Task: estimate the DFT (PBEsol) result for Ni (No. 225) (under (110)[1-10] shear, all other stress components relaxed).
Answer: d(Ni–Ni) (most elongated Ni–Ni bond, shear strain γ = 17.5%) 2.593 Å, d(Ni–Ni) (most elongated Ni–Ni bond, shear strain γ = 19.2%) 2.610 Å and d(Ni–Ni) (most elongated Ni–Ni bond, shear strain γ = 21%) 2.628 Å

Task: estimate the DFT (r2SCAN) result for NiAl (Pm-3m) (in tension along [100], other stresses relaxed).
Answer: interatomic distance for the most elongated Ni–Ni neighbor pair under 0% tensile strain 2.860 Å, interatomic distance for the most elongated Ni–Ni neighbor pair under 1% tensile strain 2.889 Å, interatomic distance for the most elongated Ni–Ni neighbor pair under 2.5% tensile strain 2.932 Å, interatomic distance for the most elongated Ni–Ni neighbor pair under 5% tensile strain 3.003 Å, interatomic distance for the most elongated Ni–Ni neighbor pair under 7.5% tensile strain 3.075 Å and interatomic distance for the most elongated Ni–Ni neighbor pair under 10% tensile strain 3.146 Å

Task: estimate the DFT (r2SCAN) result for NiSi (No. 62) (MnP structure with b < a < c, under (001) biaxial tension, equal in-plane strains, zero out-of-plane normal stress).
Answer: Ni–Ni distance for the most elongated neighbor pair under 13% biaxial strain 2.996 Å and Ni–Ni distance for the most elongated neighbor pair under 14% biaxial strain 3.032 Å